orthorhombic LiNiSnO₄ [Imma], temperature: 300 by r²SCAN+U → four-phonon contribution to the total scattering rate of heat-carrying phonons at 300 K (BTE, r2SCAN+U) 7.5 %, MFP above which phonons contribute half of κ_L at 300 K from the Boltzmann transport equation with r²SCAN+U 54.0 nm
trigonal SrAs₂O₆(21̄1̄2) surface [P3̄1m] by r²SCAN → γ_surf 0.83 J m-2
MgAg6Cd [Pmm2] by r²SCAN → mean atomic volume 17.7 Å3/atom
rhombohedral HgCd₂O₃(101̄1) surface [R3̄m] by r²SCAN → γ_surf 0.74 J m-2
rhombohedral Sb₂Te₂S [R3̄m], temperature: 300 by HSE06+D3 → HSE06 κ_ph(300 K) along the crystallographic c axis from the Peierls–Boltzmann equation 1.11 W/(m·K)
hexagonal Ti₂TaAlC₂ [P6₃/mmc] by r²SCAN+rVV10 → mean atomic volume 12.9 Å3/atom
orthorhombic RbSeO₂F [Pnma] by r²SCAN+rVV10 → enthalpy of formation -1.69 eV atom⁻¹
perovskite calcium titanate [Pnma] by r²SCAN → electronic contribution to the dielectric constant from r2SCAN 5.63; vs observed: electronic permittivity 6.3 (perovskite)
tetragonal Ag₂CuTaTe₄ [P4̄2m] by r²SCAN+rVV10 with independent particles and HSE06's gap, at long wavelengths → IPA birefringence Δn(0) in the static limit 0.115, index of refraction n(λ → ∞) at the independent-particle level 2.86
rhombohedral Mn₃CrSe₆(112̄0) surface [R3̄] by r²SCAN → workfunction 5.44 eV
rhombohedral CaMnSe₂ [R3̄m] by r²SCAN+DMFT at 600 K with no U on the anions, paramagnetic, at long wavelengths → long-wavelength index of refraction from dynamical mean-field theory 2.39
orthorhombic Rb₃Ga₂As₂ [Immm], wavelength: 1550, thickness: 10 by r²SCAN → lowest of the three principal plasma energies 0.17 eV, intermediate-to-maximum principal plasma frequency ratio 0.66, spectral width of the transparent region above the lowest plasmon frequency 1.05 eV, reflectivity R(λ = 1550 nm) 16 %, LSPR quality factor −ε′/ε″ (λ = 1550 nm) 0.00, perceptual lightness L* 60
orthorhombic U₃Ru₄P₄ [Immm] by r²SCAN → magnetization M 0.00 μ_B/atom
Cu3PTe2S2 [Pmn21] by r²SCAN → thermal-conductivity-weighted median phonon mean free path at 300 K from r2SCAN BTE calculations 42.6 nm, four-phonon contribution to the total scattering rate of heat-carrying phonons at 300 K (BTE, r2SCAN) 20.6 %
rhombohedral nickel subsulfide by r²SCAN → ρ_calc 6.07 g/cm^3, signed distance to the hull of all other phases (positive above) -37 meV per atom, cohesive energy 4.38 eV atom⁻¹, DOS at the Fermi level 0.41 per eV per atom; vs observed: density 5.82 g/cm³ (heazlewoodite, measured specific gravity, natural mineral), cohesive energy 4.3 eV per atom
cubic LaPd₃S₄ [Pm3̄n] by linear response in r²SCAN → λ_ep (r2SCAN) 0.44
rhombohedral Bi₃InTe₆ [R3m] by r²SCAN+rVV10 → thermal-conductivity-weighted median phonon mean free path at 300 K from r2SCAN BTE calculations 11.8 nm, mean κ_lat at 300 K with no phonon–isotope scattering (r2SCAN phonon BTE) 0.74 W/(m·K), four-phonon contribution to the total scattering rate of heat-carrying phonons at 300 K (BTE, r2SCAN) 13.3 %, maximum directional lattice thermal conductivity at 300 K from the Boltzmann transport equation with r2SCAN 0.95 W/(m·K)
BaYAgTe3 [Cmcm] by an optimally tuned hybrid (PBE-based, with a spin-orbit correction) → theoretical lowest direct band gap minus fundamental band gap from the optimally tuned hybrid 0.39 eV
orthorhombic Dy₂TeSe₂ [Immm] by HSE06 (remark: 4f moments left out) → magnetization M 0.00 μ_B/atom
In2GeS [I-42d] by r²SCAN with spin-orbit coupling → valence-band-edge valley splitting calculated with r²SCAN 0.000 meV
tetragonal Ba₃Fe₂O₆ [I4/mmm] by r²SCAN+U → shear modulus 49 GPa, elastic modulus 127 GPa
orthorhombic BaMnO₂I [Cmcm] by r²SCAN+U → shear modulus 21 GPa, elastic modulus 53 GPa
α-titanium(112̄0) surface [P6₃/mmc] by r²SCAN → workfunction 3.22 eV; vs observed: Ti (P63/mmc): work function 4.3 eV
Pt2RhGe [I4/mcm] by r²SCAN → enthalpy of formation -0.31 eV atom⁻¹
triclinic CuZn₃InS₅ [P1] by Boltzmann equation in r²SCAN → wave-like tunneling fraction of the lattice thermal conductivity at 300 K from the Boltzmann transport equation with r2SCAN 1.75 %, lattice thermal conductivity anisotropy ratio κ_max/κ_min at 300 K (BTE, r2SCAN) 1.16, smallest principal value of the lattice thermal conductivity tensor at 300 K from the Boltzmann transport equation with r²SCAN 11.16 W/(m·K), mean phonon Γ/ω at 300 K (r2SCAN BTE) 1.91 %, lattice thermal conductivity (κ_xx + κ_yy + κ_zz)/3 at 300 K in r2SCAN 11.93 W/(m·K)
tetragonal Hg₃BeTe₄(101) surface [I4̄2m] by r²SCAN+rVV10 → γ_surf 0.38 J m-2
tetragonal Cs₃Ta(O₂)₄ (cesium tetraperoxotantalate) [I4̄2m], (310) surface by r²SCAN (remark: perhaps lowered by a distortion) → γ_surf 0.51 J m-2
monoclinic LiGaCl₄ (lithium tetrachlorogallate) [P2₁/c] by r²SCAN → enthalpy of formation -1.61 eV atom⁻¹
tetragonal Sc₂RuGe₂ [P4/mbm] by r²SCAN → magnetization M 0.00 μ_B/atom
FeB-type HfSi [Pnma] by Meep, on r²SCAN → dense-line contrast of the mask 94.2 %, two-pitch best-focus delta of the mask 6.3 nm
monoclinic La₂N₂S [C2/c] by Boltzmann equation in r²SCAN+rVV10 → wave-like tunneling fraction of the lattice thermal conductivity at 300 K from the Boltzmann transport equation with r2SCAN 3.71 %, lattice thermal conductivity anisotropy ratio κ_max/κ_min at 300 K (BTE, r2SCAN) 1.28, smallest principal value of the lattice thermal conductivity tensor at 300 K from the Boltzmann transport equation with r²SCAN 3.69 W/(m·K), mean phonon Γ/ω at 300 K (r2SCAN BTE) 2.04 %, lattice thermal conductivity (κ_xx + κ_yy + κ_zz)/3 at 300 K (r2SCAN, BTE) 4.19 W/(m·K)
orthorhombic Gd₇Ni₂Te₂ [Imm2] by r²SCAN → enthalpy of formation -0.70 eV atom⁻¹